Calculated properties

[GGA-PBEsol] Ti3Ta2Mo2Zn in P4/mmm: ω_ln = 14.7 meV, clean-limit London penetration depth = 58 nm, clean-limit coherence length = 22 nm, Fermi-surface variation of the superconducting energy gap Δ = 57 %, electron–phonon coupling constant times mean square phonon energy = 348 meV²